1. Ru3PtAl4 [R-3m], neutral aluminum antisite on the ruthenium site (8-fold site), 32-atom cell: MGGAC density of states within about 0.4 eV of the Fermi level 0.181 states/eV per atom